| crystal | symmetry | functional | remark | area-normalised bulk conductance in the ballistic limit ([1$\bar{1}$00] direction, 300 K) [×10¹⁵ S/m²] |
|---|---|---|---|---|
| hexagonal palladium silicide (Pd$_{2}$Si) | P$\bar{6}$2m | r2SCAN | not checked against measurements | 0.351 |